First-principles data

Calculations on C-doped antipolar Pbca Hf0.5Zr0.5O2 (3.12% of anion sites) with charge-compensating vacancies on 3.12% of the O sites (zero stress, one Hf16Zr16C2O60 special quasirandom structure (SQS)) with r²SCAN+rVV10 yield a CN_eff(C) of 3.9 and a mean bond distance of C to its bonded neighbours of 2.168 Å.